Calculations on Mn5Se2S3 (R-3m) with HSE06 hybrid DFT yield a calculated energy band gap of 2.3 eV.
With HSE06 hybrid DFT, we obtain for Na2CdO2 (P21/c) a calculated energy band gap of 2.2 eV.